ScSbO4 (Cmmm); r2SCAN meta-GGA; net magnetization 0.00 Bohr magnetons per atom